Within PBEsol ΔSCF on HSE06 geometries, a C atom (bonded to 3 Si at 1.79 to 1.80 Å; 2.0 Å from the defect's centre; 5.9 Å into the 4H-SiC from the interface at the C face (000-1) of 4H-SiC) at a Si vacancy (charge -2; spin moment 2 μB; 3.8 Å into the 4H-SiC from the interface at the C face (000-1) of 4H-SiC) in a stack of SiO2 on the polar faces of 4H-SiC (remark: atoms' shifts narrowly missed their lab check; one small model of the interface) is found to have an initial-state C 1s binding energy shift relative to the same atom in the defect-free structure of -1.80 eV and a final-state contribution to the C 1s core-level shift relative to the same atom without the defect of -0.59 eV.
A C atom (bonded to H and 2 C; one of 4 alike) of intact adsorbed RuCp2 on bare C54-TiSi2(001) (coverage 0.64 per nm²) was studied in r2SCAN ΔSCF on r2SCAN+rVV10 geometries (remark: not checked against measurements; the thin slab distorts; the surface is metastable, as it has a lower form; partly dissociated, with a bond stretched by over 18%; a bond of the surface opens), where its initial-state part of the C 1s shift (relative to C bonded to H, 2 C and Ru in gaseous RuCp2, after adding the adsorbate-free surface's work function) equals -0.08 eV and its final-state (screening) part of the C 1s shift (relative to C bonded to H, 2 C and Ru in gaseous RuCp2, after adding the adsorbate-free surface's work function) equals -2.28 eV.
A C atom (in C4F3; bonded to C and F, and to O of the surface; C-C 1.34 Å, C-F 1.36 Å, C-surface O 1.26 Å) of reacted hexafluorobutadiene (split into 3 × F (on La) and C4F3 (on La and O)) on bare hexagonal La2O3(0001) (coverage 0.83 per nm²) was studied in r2SCAN ΔSCF on r2SCAN+rVV10 geometries (remark: not checked against measurements; other products may be lower), where its initial-state C 1s CLS vs. C with 2 F and one C as nearest neighbors in C4F6 vapor equals -1.11 eV.
Within r2SCAN ΔSCF, the complex formed by La at the Al position and C at the Al position in alpha-aluminium oxide (charge -1, atom: C with 2 O at 1.36 to 1.38 Å and 1 La at 2.93 Å, part of the defect) (remark: such values missed their lab check) is found to have an initial-state component of the C 1s XPS chemical shift, referenced to carbon substituting for aluminum in the +1 charge state of -5.05 eV.
A C atom (in C8H23N2Si; bonded to 2 H, N and C; C-N 1.46 Å, C-C 1.52 Å; one of 2 alike) of reacted SiH2(NEt2)2 (turned into C8H23N2Si (with H from the slab, on Ru)) on Ru(0001)-(1×1)-H with H in all fcc hollows (coverage 0.63 per nm²) was studied in r2SCAN ΔSCF on r2SCAN+rVV10 geometries (remark: not checked against measurements; other products may be lower), where its initial-state part of the C 1s shift (relative to C bonded to 2 H, N and C in gaseous SiH2(NEt2)2, after adding the adsorbate-free surface's work function) equals 1.43 eV.
The complex formed by Nb at the Zr position and C at the O position in monoclinic zirconium oxide (P21/c) (charge +3, on the O site with 3 Zr at 2.05 to 2.16 Å, atom: C with 2 O at 1.49 to 1.50 Å, 1 Nb at 2.03 Å and 2 Zr at 2.41 to 2.81 Å, part of the defect) was studied in r2SCAN ΔSCF (remark: such values missed their lab check), where its initial-state term of ΔEB(C 1s) (reference: interstitial C, defect charge +4) equals -4.84 eV.
A C atom (in C5HF6O2; bonded to O and 2 C; one of 2 alike) of reacted hexafluoroacetylacetone (enol) (split into C5HF6O2 (on Hf) and H (on O)) on hydroxylated (-111) facet of m-HfO2 bearing 2.3 terminal and 2.3 bridging OH groups plus 2.3 adsorbed H2O per nm² (coverage 0.76 per nm²) was studied in r2SCAN ΔSCF on r2SCAN+rVV10 geometries (remark: not checked against measurements; other products may be lower), where its initial-state part of the C 1s shift (relative to C bonded to O and 2 C in gaseous Hhfac, a mean over 2 such atoms) equals -0.65 eV.
Within r2SCAN ΔSCF, Al on C's site next to a vacancy of C in C (Fd-3m) (charge +1, atom: C with 4 C at 1.51 to 1.55 Å, 2.7 Å from the defect) (remark: such values missed their lab check; one k-point can split like atoms by about 0.3 eV) is found to have a C 1s BE shift due to initial-state effects, relative to the perfect lattice of 0.67 eV.